Simulation summary

formula & space group & method & lowest zone-centre optic mode frequency (negative when imaginary) [cm^-1] \\
\hline
orthorhombic Y2Mn2CoRuGe4 & C222 & GGA-PBEsol & 79.38 \\
rhombohedral Rb3WO3F3 & R3 & HSE & 54.79 \\